Calculated properties

Within r²SCAN, MnPd3Pt2 [#65] is found to have a plasma frequency of 4.46 eV, a rms Fermi velocity of 3.56 ×10⁵ m/s, a resistivity times mean free path of 10.5 ×10⁻¹⁶ Ω m², a lowest plasma frequency of 3.40 eV, a highest plasma frequency of 4.93 eV and a resistivity times mean free path along best axis of 8.99 ×10⁻¹⁶ Ω m².

Within r²SCAN, La4Ge2As [#122] is found to have a mean Bader basin volume (La) of 24.8 Å³, a mean Bader basin volume (Ge) of 35.1 Å³ and a mean Bader basin volume (As) of 34.2 Å³.

Mg5Bi [#59] was studied in r²SCAN, where its reflectance (450 nm) equals 76 %, its reflectance (550 nm) equals 78 %, its reflectance (633 nm) equals 78 % and its reflectance (650 nm) equals 78 %.

LaPdScTe3 [#11] was studied in r2SCAN+rVV10, where its calculated band gap with spin-orbit coupling equals 0.00 eV.

NiVO4 [Cm] was studied in r2SCAN+U, where its mean Bader basin volume (Ni) equals 7.5 Å³, its mean Bader basin volume (V) equals 6.3 Å³ and its mean Bader basin volume (O) equals 11.4 Å³.

Within r2SCAN+rVV10, TlRe3S4Cl2 [#2] is found to have an elastic constant (C44) of 12.3 GPa, an elastic constant (C55) of 12.4 GPa, an elastic constant (C66) of 13.6 GPa, an elastic constant (C14) of 0.5 GPa, an elastic constant (C15) of -0.4 GPa and an elastic constant (C16) of -2.1 GPa.

Within r2SCAN+U shifted to the HSE06 gap, LiMnCrF6 [P-31c] is found to have a refractive index at long wavelengths of 1.52, an electronic permittivity of 2.30, a refractive index at 589 nm of 1.53, a birefringence at long wavelengths of 0.040, a birefringence at 589 nm of 0.042 and a Abbe number of 63.

Within r2SCAN+rVV10, TaOBrCl2 [#12] is found to have a hole mass (along b) of 3.0 m_e, a hole mass (at 2° from a) of 16 m_e and a hole mass (at 2° from the normal to the ab plane) of 24 m_e.

Within r²SCAN, BiPdO3 [P21/m] is found to have a mean Bader basin volume (Bi) of 17.1 Å³, a mean Bader basin volume (Pd) of 13.1 Å³ and a mean Bader basin volume (O) of 11.5 Å³.

Within r²SCAN, Ni2CuAl [#225] is found to have a plasma frequency of 6.38 eV, a rms Fermi velocity of 5.68 ×10⁵ m/s, a resistivity times mean free path of 8.01 ×10⁻¹⁶ Ω m² and a spin polarisation of current of 32 %.

Within r²SCAN, the 197Au Mössbauer resonance in Zr6AgAu [#200] is found to have a quadrupole splitting (Au) of 0.00 mm/s.

Within r2SCAN+rVV10, PdC6N4H8Cl2 [P-1] is found to have a distance to the next valence band of 0.19 eV.